DFT results

tetragonal Zr₉Ni₁₁ in I4/m
functional: r2SCAN
magnetic moment: 0.0 μB per atom

orthorhombic TcAlGe in Fdd2
functional: r2SCAN
magnetic moment: 0.0 μB per atom

tetragonal Li₂BN₂ in I4/mmm
functional: PBE
magnetic moment: 0.2 μB per atom

monoclinic PbTiO₄ in P2/c
functional: r2SCAN
magnetic moment: 0.0 μB per atom